According to HSE06 with spin-orbit coupling where it matters, at 300 K, tetragonal zirconium germanate (I4$_1$/a) has a m*$_{DOS}$,e (HSE06) of 3.47 mₑ.
According to r2SCAN, orthorhombic ZnSr$_4$Si$_3$ (Pmm2) has a mean atomic volume of 28.8 Å³ per atom.
According to r2SCAN, CaPb(BO3)2 (R-3) has a magnetization M of 0.00 μB/atom.
At the r2SCAN level, Pd5Cd2Tl (I4/mmm) shows a mean atomic volume of 16.7 Å³ per atom.
According to r2SCAN, the (331) surface of HoPt7 (Fm-3m) has an E$_{surf}$ of 1.79 J/m2.
According to r2SCAN+rVV10, the monoclinic PtTe$_5$(001) surface (P2/m) has a vacuum work function of 4.47 eV.
According to r2SCAN+rVV10, monoclinic Nb$_{10}$C$_7$ (C2/m) has a magnetization M of 0.00 μB/atom.
According to a learned potential, Reuss's bound at 300 K, on a structure that the potential relaxed and DFT didn't, triclinic Sn$_{16}$Cd$_{15}$MnAs$_{24}$P$_8$ (P1) has a Reuss bulk modulus at 300 K from a machine-learning interatomic potential of 61.9 GPa.
At the r2SCAN+rVV10 level, beta-white phosphorus shows a calculated density of 1.97 g/cm³, a decomposition energy (negative if stable) of 173 meV/atom and a cohesive energy of the solid of 3.38 eV atom⁻¹. When P (P-1) is measured, the density is 1.88 g/cm³ (white, β). When P (phase not stated) is measured, the cohesive energy is 3.44 eV per atom (sublimation energy).
At the r2SCAN level, the monoclinic SnTiZr$_2$O$_8$(11-1) surface (P2) shows an E$_{surf}$ of 1.28 J/m2.
At the r2SCAN+rVV10 level, the (100) surface of La2IrGa (P21/m) shows a vacuum work function of 3.17 eV.
According to r2SCAN, hexagonal V$_4$Ge$_2$C (P-62m) has a bulk modulus B of 166 GPa.
At the r2SCAN+rVV10 level, the tetragonal Zr$_3$Si(120) surface (P4$_2$/n) shows an E$_{surf}$ of 2.07 J/m2.
According to r2SCAN+rVV10, P incorporated on the S sublattice (P$_\text{S}$) in rhombohedral YRbS$_2$ (R-3m) has a Huang-Rhys factor of the defect of 21.3 and a room-temperature spectral width of the acceptor emission of 0.42 eV.
According to r2SCAN, orthorhombic Mg$_2$BaO$_3$ (Immm) (NSP calculation) has an E$_f$ of -2.88 eV atom⁻¹.
According to HSE06, rhombohedral AlSiTe (R-3m) has a calculated band gap of 1.35 eV.
According to HSE06, stillwellite-type PrGeBO$_5$ (P3$_1$) (remark: 4f levels left out) has a calculated min. direct gap of 6.09 eV and a calculated energy gap including spin-orbit interaction of 6.05 eV.
At the r2SCAN level, the tetragonal AuCo$_{14}$(110) surface (P4$_2$/mnm) shows an E$_{surf}$ of 1.91 J/m2.
According to HSE06, tetragonal digallium pentatelluride (I4/m) has a magnetization M of 0.00 μB/atom.
According to r2SCAN, the tetragonal Ga$_{24}$InNb$_7$(111) surface (P4/mmm) has an E$_{surf}$ of 0.97 J/m2.
According to r2SCAN, the cubic PtOsNb$_6$(201) surface (Pm-3) has an E$_{surf}$ of 2.78 J/m2.
At the r2SCAN+rVV10 level, the (100) surface of SrSm2Se4 (I-42d) (remark: may be polar) shows an E$_{surf}$ of 1.02 J/m2.
According to HSE06, monoclinic Nb$_4$In$_3$Bi$_8$SbO$_{28}$ (P2/m) (NSP calculation) has an E$_f$ of -1.70 eV atom⁻¹.
At the r2SCAN level, cubic GaRuCoTi (F-43m) shows a mean atomic volume of 13.0 Å³ per atom.
At the r2SCAN level, the K2NiF4-type distrontium ruthenate(100) surface shows an E$_{surf}$ of 1.23 J/m2.
At the HSE06 level, LiNbO3-type ScFeO$_3$ (R3c) shows a calculated band gap of 4.01 eV.
At the r2SCAN level, orthorhombic SnRa$_3$O$_4$ (Pmn2$_1$) shows an E$_f$ of -2.29 eV atom⁻¹.
According to r2SCAN+rVV10, KLi2As (Pmmn) has a lowest energy change on exchanging the positions of two dissimilar atoms of 1.23 eV.
At the r2SCAN+rVV10 level, a neutral In vacancy (V$_\text{In}$) in rhombohedral SnIn$_2$Te (R3m) shows a change in total cell magnetization due to one vacancy of 0.00 μ_B.
At the r2SCAN level, the (0001) surface of ZrFe6Sn6 (P6/mmm) shows an E$_{surf}$ of 0.99 J/m2.
According to r2SCAN, orthorhombic Cd$_5$Dy (Cmmm) has a mean atomic volume of 22.6 Å³ per atom.
According to r2SCAN+rVV10, BiInTe2 (R-3m) has a mean atomic volume of 32.8 Å³ per atom.